Simulation summary

Q: What does r2SCAN give for a neutral Te vacancy (next to 3 Ge and 3 Sb) in a sheet of GeSb2Te4 (28-atom cell, from the pure elements)?
A: The energy of formation is 1.59 eV.

Task: estimate the PET-MAD-S 1.6 (machine-learned potential) result for Mg$_{6}$SeS$_{5}$ (P31m).
Answer: polycrystalline shear wave velocity 2.907 km/s and θ$_{D}$ from the mean sound velocity 340.5 K